DFT (r2SCAN) predicts that an interstitial C atom at the (210) boundary of a Σ5 [001] symmetric tilt bicrystal of CsCl-type RuAl (GB solute coverage = 0.84 atoms nm⁻²) has a shortest C-Ru distance of 1.90 Å, a shortest C-Al distance of 2.30 Å and an expansion normal to the boundary, relative to the clean one of 0.05 Å.